Computed values

α-cristobalite SiO2(101) with 4.9 single silanols per nm², etch step (*O)3Sn(OH) + HCl(g) → (*O)3SnCl + H2O(g) (HCl replacing OH; Sn in place of the reacting Si atom), 1.63 nm² cell by RPBE//r²SCAN+rVV10 (remark: r2SCAN+rVV10 missed its lab check on barriers; a higher saddle may lie on the way; the saddle covers only a later part of the step) -> kinetic barrier from the starting point of the reaction pathway 0.13 eV, saddle-point energy relative to the separated-reactant asymptote -0.53 eV, effective barrier (largest energy rise from an earlier to a later state along the pathway, including desorption) 0.25 eV
a-In–Ga–Zn–O with cation ratio In:Ga:Zn = 2:1:3, O atom (bonded to 1 In, 2 Ga and 1 Zn; 2.90 Å from the defect) at an O vacancy (charge 0; the missing O was bonded to 2 In and 1 Zn; nearest metals Zn at 1.7 Å, In at 1.9 Å, In at 2.1 Å, In at 3.3 Å and Zn at 3.5 Å) by r²SCAN (remark: not checked against measurements; a learned potential made the glass; it may ionize in a larger cell; with the core hole its sign may differ) -> initial-state O 1s core-level shift (CLS) from the mean O binding energy in the defect-free film 0.48 eV, O 1s BE shift (initial state only, same atom, defective minus pristine) 0.03 eV
gaseous WPhCl5, name: pentachloro(phenyl)tungsten by binary-encounter-Bethe (BEB) theory on Hartree-Fock orbitals with an ωB97M-V threshold (remark: not checked against measurements; Hartree-Fock's electronic state may differ from DFT's) -> maximum total electron-impact ionization cross section 30.8 Å², electron impact energy at maximum σ_ion 74 eV
MeNH2 adsorbed on Si0.5Ge0.5(100)-(2×1), with one H on each dimer atom, coverage 0.82 per nm², intact by RPA@PBEsol//r²SCAN+rVV10 (remark: not checked against measurements; one random arrangement of the alloy) -> adsorption energy (negative if bound) -0.22 eV
gas-phase dissociation HfCp(OH)2 → Hf(OH)2 + Cp by r²SCAN-D4//ωB97X-D3(BJ) (remark: not checked against measurements) -> bond dissociation energy at 0 K 4.57 eV
Rh (Fm-3m), Rh-site V impurity at the 60° dislocation (b = 1/2⟨110⟩), Burgers vector 1/2⟨110⟩, line along ⟨110⟩, glide plane (111), one defect per 8.0 Å of line by RPBE on PBEsol geometries (remark: the same calculation in r2SCAN missed its lab check in other metals) -> dislocation binding energy Eb (Eb > 0 means attraction) 0.12 eV
bare TiN(100), bis(ethylcyclopentadienyl)ruthenium adsorbed on a full inhibitor layer of butanethiol (bound by BuSH → C4H9S* + ½ H2; 5.6 per nm²), 1.78 nm² cell by r²SCAN+rVV10 (remark: its electronic state is in doubt; the reference layer relaxed to a lower form) -> minimum interatomic distance between Ru of the adsorbed molecule and H of the inhibitor layer 3.15 angstrom, height of the precursor's Ru relative to the undisturbed layer's topmost non-H atom 3.5 angstrom, net Bader charge of the adsorbed molecule 0.01 e
single Ir atom adsorbed on Ta(110) at a biaxial strain of −1.5% by r²SCAN+rVV10 -> nearest Ta neighbor distance at the minimum-energy binding site 2.45 angstrom, had at the global-minimum site (zero at the clean surface's outermost atom) 1.76 angstrom, Bader partial charge at the energetically preferred site -1.20 e, abs(ms) of the adatom from Hirshfeld partitioning, lowest-energy adsorption site 0.00 μ_B
Cl atom loss from gaseous SbCl4 to form SbCl3 by PBE0-D3(BJ)//ωB97X-D3(BJ) (remark: not checked against measurements) -> bond dissociation energy at 0 K 1.02 eV
InGaZnO4 (P2/m), Re on Ga's site, with its cations ordered, net spin 2 μB at charge +2 and 3 μB at charge +1 by HSE06 (remark: from an extrapolated curve; such barriers missed their lab check, and real ones can be far lower) -> classical electron capture barrier at charge +2 from the configuration coordinate diagram 0.26 eV, Marcus-theory energy barrier to electron capture, initial charge +2 0.25 eV, classical hole-capture energy barrier from the crossing of the configuration-coordinate curves, initial charge +1 0.42 eV, Marcus barrier height for hole trapping at the defect with charge +1 0.34 eV
a free-standing (-111) film of 5 cation layers cut from monoclinic (P21/c) Hf0.5Zr0.5O2, Hf and Zr in alternate planes, with 1 × (O added as a peroxide) on each face per 44 Å² cell by r²SCAN+rVV10 (remark: not checked against measurements) -> effective coordination number (ECoN) of cation layer 1 from the higher-vacuum-level surface 6.2, effective coordination number (ECoN) of cation layer 2 from the higher-vacuum-level surface 6.8, effective coordination number (ECoN) of cation layer 3 from the higher-vacuum-level surface 6.7, effective coordination number (ECoN) of cation layer 4 from the higher-vacuum-level surface 6.8, effective coordination number (ECoN) of cation layer 5 from the higher-vacuum-level surface 6.2
sulfur–niobium neutral-atom pair in isolation, lowest electronic state found, relative to the separate atoms by scalar-relativistic PBE0 (remark: not checked against measurements) -> E_int at R = 0.5 Å 1225.7 eV, E_int at R = 0.6 Å 701.7 eV, E_int at R = 0.7 Å 434.7 eV, E_int at R = 0.8 Å 278.3 eV, E_int at R = 0.9 Å 178.0 eV, E_int at R = 1 Å 112.7 eV
amorphous In-Zn-O with In:Zn = 2:1, O atom (bonded to 3 In; 2.81 Å from the defect) at interstitial H (charge -1; as H on metal; nearest metals In at 1.8 Å, In at 1.9 Å, Zn at 2.9 Å, In at 3.0 Å and Zn at 3.4 Å) by LAK on r²SCAN geometries (remark: such values missed their lab check; a learned potential made the glass; usually not the lowest form at this charge) -> C_Q(¹⁷O) 4.82 MHz
breakdown of CCCO already adsorbed on ruthenium (10-15) into C2* and CO* by RPBE//rev-vdW-DF2 (remark: not checked against measurements) -> reaction energy with each species adsorbed separately -0.62 eV
wurtzite AlN with In on 16.7% of the cation sites and Gd on 16.7% of the cation sites, stress-free, one quasi-random Al32In8Gd8N48 cell by HSE06 (remark: this method missed its lab check; 4f levels left out) -> calculated bandgap energy (counting any defect levels) 3.3 eV
adsorbed layer of CH on Si-terminated NiSi2(111), 1.15 nm² cell by RPBE//rev-vdW-DF2 (remark: not checked against measurements; the surface itself rearranges) -> adlayer formation energy per adsorbate at 5.2/nm², with gaseous CH4 and H2 as reference states 1.95 eV, adlayer formation energy per adsorbate at 9.5/nm², with gaseous CH4 and H2 as reference states 2.01 eV, adlayer formation energy per adsorbate at 10.4/nm², with gaseous CH4 and H2 as reference states 2.13 eV
c-In2O3, As at the O position, in its lowest form at each charge by HSE06 (remark: not checked against measurements) -> ΔEf (q = +1, EF = E_VBM) at a hydrostatic volume change ΔV/V0 = -1.5% 294 meV, ΔEf (q = +1, EF = E_VBM) at a hydrostatic volume change ΔV/V0 = +1.5% -290 meV, change in defect formation energy at -2% biaxial strain in the (001) plane, most favorable orientation, charge state +1, Fermi level at the VBM 54 meV, change in defect formation energy at +2% biaxial strain in the (001) plane, most favorable orientation, charge state +1, Fermi level at the VBM -582 meV, E_form(ε = -1%) − E_form(ε = 0), uniaxial σ ∥ [110], q = +1, EF = EV, lowest-energy orientation -27 meV, E_form(ε = +1%) − E_form(ε = 0), uniaxial σ ∥ [110], q = +1, EF = EV, lowest-energy orientation -148 meV
tetragonal (P42/nmc) HfO2 with Ba on 3.12% of the cation sites and compensating vacancies on 1.56% of the O sites, clamped to the polar phase's (111) plane at +3% biaxial strain, in its own lowest orientation, one quasi-random Hf31BaO63 cell by r²SCAN (remark: not checked against measurements; the tetragonal cell is distorted, and is tetragonal only on average) -> calculated bandgap energy (counting any defect levels) 4.6 eV
wurtzite-type AlN with lithium substituted on 8.33% and tantalum on 8.33% of the cation sites, stress-free, one quasi-random Al40Li4Ta4N48 cell by r²SCAN -> basal-plane static dielectric constant at fixed strain 8.95, static relative permittivity εr along c at constant strain 13.39
amorphous carbon-doped silicon oxide (SiCOH) with a methyl/Si molar ratio of one third (represented by Si30C10O55H30), one He atom, at one cell's bottleneck, in a ring of 9 Si and 9 O atoms, centred 2.13 Å from the nearest atom of the undisturbed glass, closest contact He to H 2.21 Å by transition-state theory on r²SCAN+rVV10 (remark: not checked against measurements; the glass is a bond-switching model; the top is approximate, as no saddle converged; uncertain by an order of magnitude or more; a real film may be far more permeable) -> log10 P at 25 °C for that cell (dilute-gas permeability P in mol/(m·s·Pa)) -14.2, log10 P at 200 °C for that cell (dilute-gas permeability P in mol/(m·s·Pa)) -13.8, log10 P at 400 °C for that cell (dilute-gas permeability P in mol/(m·s·Pa)) -13.5
iron–krypton neutral-atom pair in isolation, lowest electronic state found, head-on collision, by centre-of-mass energy by scalar-relativistic MP2 (remark: not checked against measurements; less sure, as one determinant describes the pair poorly; far from CCSD(T), as second order isn't enough) -> closest-approach distance at 10 eV 1.561 angstrom
antipolar orthorhombic (Pbca) ZrO2, clamped to the polar phase's (111) plane at -1% biaxial strain, in its own lowest orientation by LDA (remark: not checked against measurements) -> shortest pseudocubic lattice parameter 4.978 angstrom, pseudocubic lattice parameter bpc, with apc ≤ bpc ≤ cpc 5.013 angstrom, largest of the three pseudocubic cell lengths 5.192 angstrom
a-WO3 surface (4.1 OH nm⁻²) representing the native oxide of tungsten, reaction O-H* + Hf(MeCp)2Me2 → O-Hf(MeCp)2Me* + CH4 (Hf(MeCp)2Me2 = dimethylbis(methylcyclopentadienyl)hafnium), 1.46 nm² cell by r²SCAN+rVV10 (remark: this method missed its lab check on barriers; one patch of a glass that a learned potential made) -> activation barrier relative to the adsorbed state 0.27 eV, ΔE‡ relative to the separated reactants -0.72 eV
rutile SnO2, Si at the Sn position, charge +1, spin 1/2, about C2v symmetry, nucleus: Sn with 6 O at 2.05 to 2.12 Å, 3.64 Å from the atom with the most spin, mean of 2 alike by HSE06 (remark: the isotropic part lacks core polarization) -> A(¹¹⁹Sn) principal value (smallest in magnitude) 14.8 MHz, principal ¹¹⁹Sn hyperfine coupling constant of intermediate magnitude 16.3 MHz, A(¹¹⁹Sn) principal value (largest in magnitude) 16.4 MHz
reaction PtF4(g) + e⁻ → PtF3(g) + F⁻(g) by PBE0-D3(BJ)//ωB97X-D3(BJ) (remark: not checked against measurements) -> 0 K thermochemical threshold energy -0.16 eV
polar orthorhombic (Pca21) ZrO2 with Ba on 3.12% of the cation sites and compensating vacancies on 1.56% of the O sites, (001) film at -3% biaxial strain, one quasi-random Zr31BaO63 cell, uniform polarization reversal with oxygen crossing the cation planes, through Pbcm by r²SCAN+rVV10 -> mean displacement of the anion sublattice relative to the cation sublattice 0.640 angstrom, effective charge per anion over the polarisation reversal path -1.94 e
wurtzite Al0.67Sc0.33N containing 8.33 at.% lanthanum relative to total cations, (0001) film at -2% biaxial strain, one quasi-random Al28Sc16La4N48 cell by LDA (remark: not checked against measurements) -> a-axis lattice constant 3.242 angstrom, lattice parameter c 5.143 angstrom
Si-doped GaN (P63mc, 2.08% of Ga sites substituted, 9.2×10²⁰ cm⁻³), periodic array of neutral dopants, at the undoped r2SCAN lattice by r²SCAN (remark: not checked against measurements) -> average linear lattice strain if the cell were allowed to relax 0.000 %, relative change in lattice parameter c on relaxing the cell 0.075 %, stress-free strain perpendicular to c -0.038 %, fractional lattice constant change divided by dopant number density 0.00 Å^3, calculated strain-only band gap change ΔEg on doping -0.004 eV
Pt2Al3 (P-3m1) by RPBE (remark: not checked against measurements) -> total Fermi surface area, summed over both spins 17.5 Å⁻², average carrier speed at the Fermi level 10.2 ×10⁵ m/s, N(EF) 0.181 states/(eV atom)
L12 ScPt3 (Pm-3m), r2SCAN structure by HSE06 + Boltzmann transport with a constant mean free path (remark: the same calculation in r2SCAN missed its lab check) -> ordinary Hall coefficient R0 in the weak-field limit at 295 K (negative for electron-like carriers) 3.44 ×10⁻¹⁰ m³/C
(001)-oriented monoclinic HfO2 after surface hydroxylation (7.6 × 10¹⁴ OH/cm² in bridging sites), C atom (in C6H17HfN2O; bonded to 2 H, N and C; one of 2 alike) of the adsorbed product of the step O-Hf(NEtMe)3* + H2O → O-Hf(NEtMe)2(OH)* + HNEtMe (earlier: Hf(NEtMe)4 binds at O-H and loses NEtMe as HNEtMe), coverage 0.95 per nm² by r²SCAN on r²SCAN+rVV10 geometries (remark: the product may have lower forms) -> ground-state q_Bader(C) 0.43 e, Bader charge on core-ionised C, counting the hole's positive charge -0.71 e, Bader electrons gained by the adsorbate upon core-hole creation (overestimates the charge transfer) 0.13, peak-to-peak variation of the initial-state carbon 1s shift among like atoms 0.21 eV
gaseous MoCl4Br, name: bromotetrachloromolybdenum by ωB97M-V//ωB97X-D3(BJ) (remark: not checked against measurements) -> adiabatic ionization energy 9.37 eV, vertical electron affinity 3.98 eV